a free-standing (111) film of 5 cation layers cut from non-polar orthorhombic (Pbcn) HfO2 (indexed on a 4.9 × 5.7 × 5.2 Å cell, at +1.5% biaxial strain, bare) was studied in one-shot HSE06 on r2SCAN+rVV10 orbitals and geometries (remark: not checked against measurements; the k-mesh can miss a band edge), where its mean IE of the two faces equals 7.69 eV, its E_vac − E_CBM averaged over both faces equals 2.04 eV and its computed band gap E_g (counting any surface states) equals 5.65 eV. a free-standing (111) film of 5 cation layers cut from polar orthorhombic (Pca21) Hf0.5Zr0.5O2 (polar axis c, Hf and Zr in alternate planes, 1×2 cell, with 1 × (OH⁻ added on the positive face and H⁺ added on the negative face) per 91 Å² cell) was studied in one-shot HSE06 on r2SCAN+rVV10 orbitals and geometries (remark: not checked against measurements; sensitive to the arrangement of H; the k-mesh can miss a band edge), where its ionization potential (IP) on the positive-polarization side equals 6.72 eV, its IE of the P⁻ face equals 7.44 eV, its P+ surface electron affinity equals 1.97 eV, its EA of the negatively polarized surface equals 2.68 eV and its computed band gap E_g (counting any surface states) equals 4.75 eV. Within one-shot HSE06 on r2SCAN+rVV10 orbitals and geometries, an isolated slab with 6 metal-atom layers built from bulk P42/nmc ZrO₂ in the (101) orientation (indices w.r.t. 3.6×3.6×5.2 Å cell, 1×2 in-plane repeat, clean) (remark: not checked against measurements; the k-mesh can miss a band edge) is found to have a mean IE of the two faces of 8.07 eV, an E_vac − E_CBM averaged over both faces of 2.38 eV and a computed band gap E_g (counting any surface states) of 5.68 eV. an unsupported (110) slab of rutile TiO₂ (space group P42/mnm) containing 4 cation layers (2 by 1 cell, each surface having taken up 2 HCl for every 38 Å²) was studied in r2SCAN+rVV10 (remark: not checked against measurements; sensitive to the arrangement of H; the k-mesh can miss a band edge), where its mean IE of the two faces equals 7.58 eV, its E_vac − E_CBM averaged over both faces equals 5.21 eV and its computed band gap E_g (counting any surface states) equals 2.37 eV. a (001)-cut slab of θ-Al₂O₃ (C2/m) with 6 cationic layers and vacuum on both sides (planes indexed in a 11.8 × 2.9 × 5.6 Å lattice, strained by -2% along both in-plane axes, bare surfaces) was studied in r2SCAN+rVV10 (remark: not checked against measurements; the k-mesh can miss a band edge), where its mean IE of the two faces equals 7.20 eV, its E_vac − E_CBM averaged over both faces equals 2.77 eV and its computed band gap E_g (counting any surface states) equals 4.42 eV.